Computed values

compound	method	remark	Γ<sub>ex</sub> per path for adatom exchange with a surface atom at 25 °C [s⁻¹]	Γ<sub>ex</sub> per path for adatom exchange with a surface atom at 100 °C [s⁻¹]	Γ<sub>ex</sub> per path for adatom exchange with a surface atom at 250 °C [s⁻¹]	Γ<sub>ex</sub> per path for adatom exchange with a surface atom at 400 °C [s⁻¹]
lone Ru adatom on 1.5% biaxially compressed Cu(100)	transition-state theory on RPBE with r2SCAN+rVV10's prefactor	not checked against measurements; the prefactor is assumed, and may be tenfold off	1.2	380	280000	1.1e+07
single Ru adatom on Mo(110) with 0.25 ML Ga substituted into the top layer	transition-state theory on r2SCAN+rVV10	not checked against measurements; the added element's arrangement is assumed; the prefactor is assumed, and may be tenfold off	0.0013	1.3	3800	320000